DFT results

Ca$_3$F$_3$N (Pm$\bar{3}$m, No. 221); PBEsol; density: 2.953 g/cm³; mean distance to the nearest neighbour: 2.378 Å; lattice constant a: 4.755 Å; mean distance from the Ca site to its 6 nearest neighbours: 2.378 Å